When the reaction Si-H* + AcOH → Si-OAc* + H2 (AcOH = acetic acid) on Si(100) (2×1) reconstructed surface with every dimer atom capped by one H (cell footprint 1.18 nm², gas pressure set to 10 Pa) is calculated with transition-state theory on ωB97M-V//r2SCAN+rVV10 (remark: not checked against measurements), the log10 of the rate constant of desorption of the gaseous product in s⁻¹ (250 °C) is 12.6.

We ran optB88-vdW//rev-vdW-DF2 on the reaction CH3O* → HCHO* + H* on Mo(111) (remark: the same calculation in rev-vdW-DF2 missed its lab check) and found that its activation barrier from the adsorbed reactant is 0.74 eV.

When gaseous Ru(allyl)I(CO)3⁻ (doublet, rearranged, anion of: (allyl)tricarbonyliodoruthenium) is calculated with ωB97X-D3(BJ), the shortest Ru-C distance is 1.871 Å and the Ru-I distance is 2.724 Å.

We ran r2SCAN+rVV10 on the band of the Si-O stretch of OH bonded to Si (mixed with the motion of the slab's own bonds; one mode per cell) at the reacting site before the step O-HfCl3* + H2O → O-HfCl2(OH)* + HCl (earlier: HfCl4 binds at O-H and loses Cl as HCl) on hydroxylated α-cristobalite SiO₂(101) (single silanols, 4.9 OH/nm²) (lateral cell size 1.6 nm²) (remark: such values missed their lab check in r2SCAN+rVV10) and found that its harmonic wavenumber is 929 cm-1 and its harmonic wavenumber with D in place of H is 909 cm-1.

When a neutral Ge atom on Si's site in clean Si(001)-2×1, calculated in a cell of four dimers (periodic cell with a 1.18 nm² cross section) is calculated with r2SCAN+rVV10 (remark: its k-points omit Γ, so the gap may be too wide), the highest occupied level of the slab (with Ge in the fourth atomic layer (between the dimer rows), relative to vacuum) is -5.33 eV, the lowest unoccupied level of the slab (with Ge in the fourth atomic layer (between the dimer rows), relative to vacuum) is -4.88 eV, the highest occupied level of the slab (with Ge in the fourth atomic layer (under a dimer row), relative to vacuum) is -5.33 eV and the lowest unoccupied level of the slab (with Ge in the fourth atomic layer (under a dimer row), relative to vacuum) is -4.88 eV.

We ran r2SCAN+rVV10 on monoclinic (P21/c) ZrO2 with S on 3.12% of the anion sites (stress-free, Zr32O62S2 cell) and found that its density is 5.853 g/cm³ and its effective polar phonon frequency is 335 cm-1.

When the gas-phase reaction PH2(tBu) + NH3 → PH(tBu)(NH2) + H2 is calculated with ωB97M(2)//PBE0-D3(BJ) (remark: not checked against measurements), the reaction enthalpy at 298 K is 20.7 kJ/mol.

When Cu3Au-type NbIr₃ is calculated with r2SCAN + Boltzmann transport with electron-phonon scattering (remark: this method missed its lab check on Hall coefficients for a constant mean free path), the ordinary weak-field Hall coefficient at 295 K (negative if electron-like) is 5.98 ×10⁻¹⁰ m³/C and the phonon-limited Hall mobility at 295 K is 78 cm²/(V s).

When the reaction Si-O + H2O → Si-OH + H-O of one molecule with one Si-O bond in Si₂N₂O with an amorphous structure (single site chosen for a low-energy transition state: bond length 1.63 Å, Si under attack with 3 O and 1 N neighbors, departing O with 2 Si neighbors and a bond angle of 122°) is calculated with PBE0-D3(BJ) on r2SCAN+rVV10 geometries (remark: a learned potential made the glass; the attacked bond doesn't fully break), the calculated gap of the cell at Γ (at the transition state) is 5.91 eV and the calculated gap of the cell at Γ (in the product) is 5.88 eV.

We ran DFT-r2SCAN on Ca/Ta co-doped rocksalt AlN with 33.3% Ca and 16.7% Ta on the cation sites (fully relaxed, single Al₂₄Ca₁₆Ta₈N₄₈ SQS) (remark: the same calculation in r2SCAN+rVV10 missed its lab check) and found that its energy relative to the wurtzite phase is 88.1 meV per formula unit.

We ran CCSD(T)//ωB97X-D3(BJ) on gaseous RhOF2 (name: difluorooxorhodium) (remark: not checked against measurements) and found that its vertical ionization energy is 11.59 eV, its vertical electron affinity is 2.43 eV and its adiabatic electron affinity is 3.14 eV.

We ran r2SCAN-D4/SMD//B3LYP-D4 on OH⁻-induced splitting of SiH₃-SnH₃ (SiGeSn model cluster) at its Si–Sn bond under aqueous conditions (1 M etchant, 3 more waters treated explicitly, associative channel) (remark: this method missed its lab check) and found that its Gibbs energy barrier at 25 °C (largest rise from the reactants or any minimum reached first) is 51.3 kJ/mol and its log10 of the Eyring rate per bond in s⁻¹ (25 °C, 1 mol/L of etchant) is 3.8.

When 4H hexagonal SrGeO3 (stress-free, space group P21) is calculated with r2SCAN+rVV10 (remark: not checked against measurements; the 4H hexagonal cell's phonons weren't tested), the shortest lattice constant is 5.437 Å, the middle lattice constant is 5.437 Å, the longest lattice constant is 9.112 Å, the volume per formula unit is 58.32 Å³ and the largest displacement from an ideal site is 0.23 Å.

When an inhibitor layer of butylphosphonic acid (bound by BuPO3H2 + OH* → PC4H10O3* + H2O) on Cu₂O(100) with 5.6 bridging OH/nm² (model of native copper oxide) (in-plane cell area 1.43 nm², areal density of 0.7 molecules/nm²) is calculated with r2SCAN+rVV10, the fraction of the surface covered by the molecules' van der Waals spheres is 0.28, the diameter of the widest opening is 8.8 Å and the mean height of the molecules' top atoms above the surface is 3.4 Å.

When an In atom (bonded to 4 O at 2.03 to 2.15 Å) in amorphous ternary oxide containing indium and zinc in a mole ratio of 1 to 2 (non-defective cell, melt-quench realization 2) is calculated with LAK on r2SCAN geometries (remark: such values missed their lab check, which had only other elements; a learned potential made the glass), the quadrupole coupling C_Q of ¹¹⁵In is 213 MHz.

When the gas-phase reaction HfCpCl3 → HfCl3 + Cp is calculated with a collision-limit estimate on r2SCAN-D4//PBE0-D3(BJ) with Lindemann falloff (remark: not checked against measurements), the log10 of an upper bound on the rate constant in s⁻¹ (300 °C, in 100 Pa of N2) is -16.7.